Calculated properties

LuNbSe$_4$ (P$\bar{6}$m2, No. 187), tantalum-for-niobium substitution, -1% (0001) epitaxial strain, dopant fraction 1/4 by r²SCAN+D3(BJ)-ATM (remark: doubtful: it includes the strain energy of another functional's geometry) -> ΔE$_{sub}$ 0.09 eV
S$_3$SeSn$_2$ (P2$_1$/m, No. 11), ultrathin sheet, 2 monolayers by HSE06@PBE -> conduction band minimum below the vacuum level 4.95 eV
InGa3Se2S2 (P3m1), Pb substituting for In, 1 in 4 by DFT (LDA) (remark: doubtful: it includes the strain energy of another functional's geometry) -> ΔE$_{sub}$ 1.62 eV
wurtzite AlN (P63mc), neutral Al vacancy, 36-atom cell by PBE0@PBE -> calculated largest eigenvalue gap in the neighborhood of the Fermi level 2.975 eV, calculated electronic gap between occupied and empty levels 1.393 eV, largest local magnetic moment (spin contribution) 0.221 μB; vs expt.: undoped AlN (adamantine, P63mc): band gap 6.2 eV (300 K)
MoSi$_6$TaW (Cm, No. 8), neutral hydrogen interstitial, 27-site supercell, all Δμ = 0 relative to the elemental phases by DFT (r2SCAN) -> formation enthalpy 0.81 eV
(10$\bar{1}$0) wurtzite cadmium selenide surface (P6$_3$mc, No. 186), 14.9 Å thin film by HSE06@PBE -> calculated band gap E$_g$ 1.82 eV; vs expt.: bulk CdSe (hexagonal, P63mc): band gap 1.74 eV
GaSb (gallium antimonide), (10$\bar{1}$0)-oriented slab, approx. thickness 11 Å, As instead of the outermost Sb by DFT (PBE) -> calculated band gap E$_g$ 0.61 eV
NbS$_2$Se$_2$W (P3m1, No. 156), neutral antisite niobium on the tungsten sublattice, 24-atom simulation cell by GFN1-xTB (tight binding) -> density of states within about 0.4 eV of the Fermi energy 0.726 states/eV per atom
(010) Al$_2$N$_5$Sc$_3$ surface (Immm, No. 71), 8.9 Å thin film by DFT (PBE) -> surface energy per unit area 1.01 J/m^2
H$_2$MgO$_2$, ultrathin sheet by DFT (PBEsol) -> conduction band minimum below the vacuum level 1.12 eV
InAl2SbAs2 (Imm2) by DFT (r2SCAN) -> a-axis length 4.209 Å, unit-cell edge length b 4.237 Å, cell parameter along the c axis 17.94 Å, density 4.571 g cm⁻³, nearest-neighbor distance averaged over all atoms 2.544 Å, average nearest-neighbor distance around Al (CN = 4) 2.535 Å
RuTi, (110)-oriented slab, approx. thickness 9 Å, Ta instead of the outermost Ti by DFT (PBE) -> density of states within about 0.2 eV of the Fermi energy 0.588 states/eV per atom
MoSTe (R3m, No. 160), ultrathin sheet, 5 monolayers by SevenNet-0+D3(BJ) (machine-learned potential) -> energy of cleavage 0.66 J/m^2
C$_2$N$_2$Nb$_3$Zr (P3m1, No. 156), neutral nitrogen vacancy (next to 6 Nb), 32-atom simulation cell by AM05 -> density of states within about 0.4 eV of the Fermi energy 0.378 states/eV per atom
wurtzite SiGe (P63mc), (11-20) surface, 9.9 Å film, hydrogen-capped by DFT (PBE) -> conduction band minimum below the vacuum level 3.27 eV
AgMg$_2$Zn (Fm$\bar{3}$m, No. 225), cadmium-for-silver substitution, 1 of 8 replaced by PET-OMat-S (machine-learned potential) -> ΔE$_{sub}$ 0.41 eV
(0001) Cu$_3$Sn surface (P6$_3$/mmc, No. 194), 4.2 Å thin film by DFT (LDA) -> work function φ 4.78 eV
wurtzite ZnTe (P63mc), Mn substituting for Zn, 1 in 18 by DFT (PBEsol) -> total spin moment m$_s$ of the cell 5.003 μB, largest local magnetic moment (spin contribution) 4.116 μB
BiF$_5$ (bismuth pentafluoride) (I4/m, No. 87), neutral fluorine vacancy (1-fold site), 24-atom simulation cell by DFT (LDA) -> total spin moment m$_s$ of the cell 1 μB, largest local magnetic moment (spin contribution) 0.266 μB
N$_2$TiZr (P3m1, No. 156), neutral zirconium vacancy, 36-atom simulation cell by DFT (PBE) -> density of states within about 0.4 eV of the Fermi energy 0.325 states/eV per atom
MgBe3O4 (Cm), neutral Be vacancy (site 3 of 3), 32-atom cell by HSE06@PBE -> calculated largest eigenvalue gap in the neighborhood of the Fermi level 4.114 eV, calculated electronic gap between occupied and empty levels 1.458 eV, total spin moment m$_s$ of the cell 2 μB, largest local magnetic moment (spin contribution) 0.342 μB
PdTeSe (P3m1) by DFT (PBE) -> a-axis length 3.957 Å, cell parameter along the c axis 5.002 Å
KLaO$_6$SnZr (I4/mmm, No. 139) by SevenNet-0 (machine-learned potential) (remark: doubtful: the cell and its end members may not have kept one structure) -> ΔH$_{mix}$ relative to KLaSn$_2$O$_6$ (P4/mmm) and KLaZr$_2$O$_6$ (P4/mmm) -24.36 meV atom⁻¹
Pt$_4$S$_7$Se (P3m1, No. 156), ultrathin sheet, 1 ML by hybrid DFT (HSE06) -> calculated band gap E$_g$ 2.47 eV
TiSiO$_4$ (titanium orthosilicate) (F$\bar{4}$3m, No. 216), gallium-for-titanium substitution, 1 of 4 replaced by DFT (PBE) (remark: doubtful) -> total spin moment m$_s$ of the cell 0.183 μB, largest local magnetic moment (spin contribution) 0.014 μB
ZrTiO$_4$ (zirconium titanate), (001)-oriented slab, film thickness ca. 8 Å, Miller indices {001} in the underlying tetragonal lattice, S substitution at the outermost O positions by hybrid DFT (HSE06) -> calculated smallest direct gap 2.497 eV
Ir2Pt2GeSi3 (Pm) by DFT (r2SCAN) -> a-axis length 5.481 Å, unit-cell edge length b 3.583 Å, cell parameter along the c axis 6.110 Å, conventional unit cell angle β 90.64 degrees
antifluorite magnesium plumbide by PBEsol+SOC -> density of states within about 0.4 eV of the Fermi energy 0.168 states/eV per atom
Fe2CoAg (Pmmm), (110) surface, 4.3 Å film by DFT (PBE) -> magnetic moment 1.91 μ_B/atom
α-cristobalite SiO2 (P43212), (001) surface, 7.1 Å film by DFT (PBE) -> nearest-neighbor distance averaged over all atoms 1.589 Å, vertical distance between the film's topmost and bottommost nuclei 6.306 Å, minimum atomic pair distance r$_{min}$ 1.527 Å
As$_3$GaIn$_2$ (Cc, No. 9) by DFT (PBEsol) -> cell volume per atom 26.3 Å3/atom
CGe$_5$ (P3m1, No. 156), neutral carbon vacancy, 24-atom simulation cell by DFT (LDA) -> density of states within about 0.4 eV of the Fermi energy 0.195 states/eV per atom